When Sc4Pd3Ge [R-3m] is calculated with r²SCAN, the bulk modulus is 112 GPa. When Ca3MnN3 [P63/m] is calculated with r²SCAN, the magnetization M is 0.0 μ_B/atom.